According to DFT (PBEsol), ZnTe (-3.6% biaxial strain in the (001) plane, other dimensions held) has an effective mass of electrons of 0.10 m_0. Measurements on unstrained ZnTe (cubic, F-43m) find an electron mass of 0.122 m_e.

According to r2SCAN meta-GGA, tetragonal AlBN₂ (No. 115) (+1% biaxial strain in the (110) plane) has an effective mass of electrons of 0.40 m_0.

At the WC level, rhombohedral InAlO₃ (No. 160) shows an effective mass of electrons of 0.26 m_0.

At the DFT-LDA level, KLaS2 (R-3m) shows an effective mass of electrons of 0.66 m_0.

According to DFT (PBEsol), rhombohedral AlScIn₂N₄ (No. 160) has an effective mass of electrons of 0.37 m_0.

According to PBEsol+D3, cristobalite-type BPO₄ (No. 82) (+3% biaxial strain in the (100) plane) has an effective mass of electrons of 1.17 m_0.

At the DFT (PBEsol) level, layered perovskite Sr₂TiO₄ (-3% biaxial strain in the (001) plane, other dimensions held) (remark: doubtful) shows an effective mass of electrons of 0.54 m_0.

At the DFT-LDA level, rutile SnO₂ (+0.75% biaxial strain in the (001) plane) shows an effective mass of electrons of 0.18 m_0. In experiments on unstrained SnO2 (P42/mnm), the electron mass is 0.3 m_e (density-of-states).

At the DFT-LDA level, GaAlN2 (P3m1) shows an effective mass of electrons of 0.24 m_0.

According to PBEsol+D3, MgZnSe2 (P3m1) has an effective mass of electrons of 0.13 m_0.

According to DFT (PBEsol), Ruddlesden-Popper Ba₂SnO₄ (+1.6% uniaxial strain along [001]) has an effective mass of electrons of 0.38 m_0.

At the DFT-LDA level, tetragonal BGaP₂ (No. 115) (remark: doubtful: the gap is so narrow that the bands may be inverted) shows an effective mass of electrons of 0.25 m_0.

According to DFT-LDA, cubic Rb₂Te has an effective mass of electrons of 0.28 m_0.

According to TASK, cubic CsAu (No. 221) (-2.4% biaxial strain in the (110) plane) (remark: doubtful) has an effective mass of electrons of 0.27 m_0.

According to DFT (PBE), tetragonal InAl₂P₂As (No. 119) (remark: doubtful) has an effective mass of electrons of 0.34 m_0.

According to DFT (PBEsol), rhombohedral CdCN₂ (No. 166) has an effective mass of electrons of 0.69 m_0.

At the WC level, cubic BAs (-2.4% biaxial strain in the (111) plane) shows an effective mass of electrons of 0.31 m_0.

According to mBJ, rhombohedral ZrSiC₂ (No. 160) has an effective mass of electrons of 0.53 m_0.

At the DFT (PBEsol) level, Al2PSb (P3m1) (at 0.5 GPa) (remark: doubtful: the gap is so narrow that the bands may be inverted) shows an effective mass of electrons of 0.16 m_0.

According to WC, O3-NaRhO2 (R-3m) (-4.5% biaxial strain in the (0001) plane) has an effective mass of electrons of 0.73 m_0.

At the optB88-vdW level, InAl2N3 (I-4m2) shows an effective mass of electrons of 0.21 m_0.

At the GLLB-SC level, In2AlN3 (P-3m1) (+2.4% uniaxial strain along [0001]) shows an effective mass of electrons of 0.15 m_0.

According to DFT-LDA, marcasite RuP₂ has an effective mass of electrons of 0.66 m_0.

At the r2SCAN meta-GGA level, trigonal AlB₂N₂P (No. 156) shows an effective mass of electrons of 0.40 m_0.

At the DFT (PBEsol) level, tetragonal Li₂CaPbO₄ (No. 121) shows an effective mass of electrons of 0.53 m_0.

According to DFT (PBEsol), Ga3AlP4 (I-42m) (on the lattice of Ga3AlAs4) has an effective mass of electrons of 0.09 m_0.

According to DFT (PBEsol), zinc-blende BP (F-43m) has an effective mass of electrons of 0.31 m_0. As measured, BP (F-43m) has an electron mass of 0.67 m_e (zincblende, 300 K).

At the DFT (PBEsol) level, zinc blende CdS (No. 216) (+1.2% biaxial strain in the (001) plane) shows an effective mass of electrons of 0.11 m_0. Experiment gives unstrained CdS (phase not stated) an electron mass of 0.21 m_e (weighted average over directions).

According to DFT (PBEsol), Cu3AlGa2O6 (C2/m) has an effective mass of electrons of 0.53 m_0.

According to DFT (PBE), fluorite CaF₂ (at 2 GPa) has an effective mass of electrons of 0.56 m_0.

At the DFT (PBEsol) level, tetragonal Li₂CN₂ (No. 139) (-1.5% biaxial strain in the (001) plane) shows an effective mass of electrons of 0.71 m_0.

At the mBJ level, cubic Mg₃CdSe₄ (No. 215) shows an effective mass of electrons of 0.25 m_0.